Computed values

| compound | space group | functional | volume [Å³/atom] |
|---|---|---|---|
| tetragonal HfSnO4 | I41/amd | MACE-MPA-0+D3(BJ) (machine-learned potential) | 13.2 |
| orthorhombic ordered In0.5Ga0.5As | Pmc21 | PBEsol | 25.3 |